* a parallel bilayer of GaSe-type InS on ZrSe2 in AbC BccB stacking, sites lettered from the bottom, anions in capitals, strained to a common lattice: r2SCAN+rVV10 (remark: not checked against measurements) energy relative to AbC AbbA stacking 13.57 meV per unit cell, perpendicular distance between facing atomic planes of neighbouring layers 3.155 angstrom, potential step (top vacuum minus bottom vacuum) -38.5 mV, interlayer shear mode frequency in the rigid-layer approximation 12.1 cm⁻¹, rigid-layer breathing mode frequency 28.5 cm⁻¹, electron transfer from the bottom layer to the top layer 0.97 ×10¹² cm⁻²